First-principles data

HfSSe (P3m1), sheet, 4 layers | DFT-LDA (remark: doubtful) | electron affinity: 5.4 eV